{"compound": "V_O + 1H defect complex in low-density a-InGaZnO4, ρ = 4.75 g cm⁻³", "system": "In–H–In bridge in charge state 0, bonds of 1.90 and 1.97 Å, min. H···O separation 2.65 Å", "method": "r²SCAN", "remark": "a learned potential made the glass", "H Bader charge [e]": -0.39}
{"compound": "reaction 5/3 Al(C2H5)3(g) + 1/2 [CoCl2]2(g) → CoAl(s) + 2/3 AlCl3(g) + 5 C2H4(g) + 5/2 H2(g)", "method": "rev-vdW-DF2", "remark": "this method missed its lab check, putting depositions too far uphill", "ΔE_elec of reaction [eV]": 0.49, "Gibbs free energy of reaction at 200 °C and 1 bar partial pressure of each gas [eV]": -3.66, "Gibbs free energy of reaction at 300 °C and 1 bar partial pressure of each gas [eV]": -4.37, "Gibbs free energy of reaction at 400 °C and 1 bar partial pressure of each gas [eV]": -5.09}
{"compound": "vapor-phase conversion of Ru(CH2CHCHCH2)(CO)2 into RuH(CH2CHCHCH2)Cl(CO)2 via HCl oxidative addition", "method": "ωB97X-D3(BJ)", "remark": "a species has a lower, rearranged form; the path may end in a higher isomer of the product", "change in entropy from reactants to products at 298 K and 1 bar [J/(mol K)]": -151.1, "zero-point energy correction to the reaction enthalpy [kJ/mol]": 9.8}
{"compound": "gas-phase reaction AlMe2(OiPr) + HF → AlMe2F + iPrOH", "method": "transition-state theory on ωB97M-V//PBE0-D3(BJ)", "remark": "not checked against measurements; the reactants first form a complex; the barrier from the reactants' complex may be much higher", "log10 of the effective first-order rate constant in s⁻¹ for 100 Pa of coreactant at 200 °C": 6.9, "log10 of the effective first-order rate constant in s⁻¹ for 100 Pa of coreactant at 300 °C": 6.2, "log10 of the effective first-order rate constant in s⁻¹ for 100 Pa of coreactant at 400 °C": 5.7}
{"compound": "Ir2Si-terminated MnP-type IrSi(101) / 2.4 O atoms per nm² / Ir2Si-terminated MnP-type IrSi(101) junction", "system": "bottom layer named first, in-plane close-packed rows parallel, upper lead aligned with lower lead", "method": "PBEsol + spin-orbit coupling + Landauer transport", "remark": "the same calculation in r2SCAN missed its lab check on sharp joins of pure metals; an idealized interface; may not be converged", "specific resistance [fΩ m²]": 6.19, "mean electron reflection probability [%]": 60.5, "Landauer conductance divided by cross-sectional area [×10¹⁵ S/m²]": 0.09778}
{"compound": "polar orthorhombic (Pca21) ZrO2 with Ba on 3.12% of the cation sites and compensating vacancies on 1.56% of the O sites", "system": "(111) thin film, in-plane biaxial strain +2%, one Zr31BaO63 quasirandom supercell, homogeneous ferroelectric switching along the Pbcm path in which O²⁻ penetrates the cation planes", "method": "LDA", "remark": "not checked against measurements", "barrier height for polarization switching [meV per formula unit]": 142.0, "ΔE(reversed − initial), same dopant site occupancy [meV per formula unit]": 2.5, "½ΔP on switching, c-axis component [μC cm⁻²]": 67.1}
{"compound": "La5RuPb3", "space_group": "P63/mcm", "system": "r2SCAN structure", "method": "LAK + Boltzmann transport with a constant relaxation time", "remark": "the same calculation in r2SCAN missed its lab check on Hall coefficients for a constant mean free path; the mean Hall coefficient's sign depends on the scattering that is assumed; so anisotropic that a polycrystal's value can lie far from the mean", "normal Hall coefficient at 295 K (low field along a, negative for n-type conduction) [×10⁻¹⁰ m³/C]": -4.58, "295 K low-field ordinary Hall coefficient (B along c, electrons negative, holes positive) [×10⁻¹⁰ m³/C]": 2.37, "low-field ordinary Hall constant at 295 K, averaged over field directions (positive if hole-like) [×10⁻¹⁰ m³/C]": -2.26}
{"compound": "reaction Ru(cymene)(chd)* → Ru(cyclo[C(C(CH3)2)CHCHC(CH3)CHCH])(chd)* + H* on Ru(0001) precovered with 5.7 NH per nm²", "system": "1.59 nm² cell, chd: 1,3-cyclohexadiene, cymene: p-cymene", "method": "rev-vdW-DF2", "remark": "this method missed its lab check on clean surfaces' barriers; the barrier may be too high, as the path starts above the reactants' lowest state; it binds differently on the clean surface", "difference in gas-referenced transition-state energy between the covered and clean surfaces (covered − clean) [eV]": 1.23}
{"compound": "NbAs", "space_group": "I41md", "system": "free-standing 1.18 nm thick (001) film, 8 atomic layers, unlike faces with the top one Nb-terminated", "method": "r²SCAN", "remark": "not checked against measurements; magnetic here, unlike the bulk, perhaps spuriously", "energy ΔE above the bulk crystalline phase (T = 0 K) [eV/atom]": 0.369, "excess energy normalized by the nominal surface area at 0 K [J/m2]": 1.96}
{"compound": "amorphous oxide with a metal composition of In:Ga:Zn = 2:3:1", "system": "H atom (neighbours Zn at 1.75 Å (which has 4 O), Ga at 2.19 Å (4 O); nearest O at 2.02 and 2.40 Å) at interstitial H (charge 0; as H on metal; nearest metals Zn at 1.8 Å, Ga at 2.2 Å, In at 2.5 Å, Ga at 3.2 Å and Ga at 3.4 Å)", "method": "LAK on r²SCAN geometries", "remark": "a learned potential made the glass; the structure isn't a minimum in HSE06; this form is never the stable one in HSE06", "¹H isotropic hyperfine parameter a [MHz]": 762, "smallest-magnitude principal value of the ¹H hyperfine tensor [MHz]": 760, "¹H hyperfine interaction along the principal axis of second-strongest coupling [MHz]": 762, "largest-magnitude principal value of the ¹H hyperfine tensor [MHz]": 765}
{"compound": "TiO2 (rutile phase, 8-f.u. supercell, 1 Ti replaced with Sn)", "system": "monodomain P1 phase at 0 K, epitaxially strained in the (101) plane to match SnO2, ideal rutile parent axes, fixed-strain conditions", "method": "r²SCAN+rVV10 with PBEsol's Born charges and ε∞", "remark": "this method missed its lab check; for one orientation of the dopants; the cell is polar, so this may be a frozen ferroelectric's response; undoped rutile TiO2 comes out much too soft", "effective out-of-plane k value over ±1 MV/cm": 114, "field-induced polarization perpendicular to the film at 1 MV/cm, for the stiffer field polarity [μC cm⁻²]": 9.99, "ESD (1 MV/cm, field normal to film, stiffer sense) [J/cm³]": 4.90}
{"compound": "SiO2 on Si0.75Ge0.25(001) pseudomorphic to Si", "system": "Si dangling bond (backed by two Si and one Ge, a centre of the Pb family) near the interface, 0.9 Å into the Si0.75Ge0.25 from interface 1, total charge +1, reaction: Si-H → bare Si + H in a nearby bond", "method": "r²SCAN", "remark": "one path at one site in one model; more than one step, with one saddle converged; the products have a lower arrangement; the same calculation in HSE06 missed its lab check", "reverse activation energy [eV]": 0.64}
{"compound": "pristine W(110)", "system": "one impact of a neutral 5 eV F atom, launched straight down at a 0 K slab, toward a spot 0.1 Å from the highest W atom, on a line 0.10 Å from a top W and 1.48 Å from another W 2.1 Å below the top, depths counted down from the highest host atom, negative values lying above it", "method": "r²SCAN molecular dynamics", "remark": "the total energy wasn't well conserved; one trajectory, not a mean", "potential energy change ΔV at 41.4 fs along the trajectory [eV]": -1.70, "potential energy change ΔV at 86.4 fs along the trajectory [eV]": 1.08}
{"compound": "gaseous Sn(CH2Ph)Cl3", "system": "name: (benzyl)trichlorotin", "method": "binary-encounter-Bethe (BEB) theory on Hartree-Fock orbitals with an ωB97M-V threshold", "remark": "not checked against measurements", "electron-impact total ionization cross section (TICS) at 10 eV [Å²]": 0.268, "electron-impact total ionization cross section (TICS) at 12 eV [Å²]": 0.971, "electron-impact total ionization cross section (TICS) at 15 eV [Å²]": 3.46, "electron-impact total ionization cross section (TICS) at 20 eV [Å²]": 9.41, "electron-impact total ionization cross section (TICS) at 30 eV [Å²]": 18.0, "electron-impact total ionization cross section (TICS) at 50 eV [Å²]": 25.1}
{"compound": "a-GaZnO (Ga:Zn = 1:1)", "system": "Ga atom (neighbours O at 1.87, 1.92, 1.95, 1.95 and 1.97 Å; nearest metal Ga at 2.87 Å; 4.58 Å from the defect) at an O vacancy (charge +1; the missing O was bonded to 3 Ga; nearest metals Ga at 1.6 Å, Ga at 1.9 Å, Ga at 2.7 Å, Zn at 3.2 Å and Zn at 3.2 Å)", "method": "LAK on r²SCAN geometries", "remark": "a learned potential made the glass; this form is never the stable one in HSE06", "l = 0 component of the spin population in the atom's PAW augmentation sphere [electrons]": 0.001, "p component of the local spin magnetization in the PAW sphere [electrons]": 0.002, "l = 2 spin population in the atom's PAW augmentation sphere [electrons]": 0.001}
{"compound": "ruthenium monoaluminide (RuAl)", "space_group": "Pm-3m", "system": "(210) slab, outer planes as cut: Ru/Al/Ru/Al at depths of 0.0/0.7/1.3/2.0 Å", "method": "RPBE//rev-vdW-DF2", "remark": "not checked against measurements", "surface energy γ (at mid-range chemical potentials) [J/m2]": 2.69}